- CuBC4N4 [P-43m]: EV93 ⟨ε$_∞$⟩ 3.174, direction-averaged n(0) 1.782, linear birefringence (e-ray index minus o-ray index) 0.000
- trigonal InCdBiBr$_6$ [No. 149]: PBEsol ⟨ε$_∞$⟩ 4.994, direction-averaged n(0) 2.235